r2SCAN run on Cu4Si [I4/m], interstitial F finished: binding energy of one added F atom = 0.18 eV, volume that one added F atom takes up = 16.6 Å³, change of the cell's net moment with one F atom added = 0.00 μB
r2SCAN run on tetragonal Nb3Si, F(i) finished: binding energy of one added F atom = 1.57 eV, volume that one added F atom takes up = 10.6 Å³, change of the cell's net moment with one F atom added = 0.00 μB